DFT results

PET-OMAD-S (machine-learned potential) run on rhombohedral GaBP2 in R3m, +1% biaxial strain in the (0001) plane finished: strain energy = 2.289 meV/atom, ⟨σ∥⟩ (tension positive) = 2.258 GPa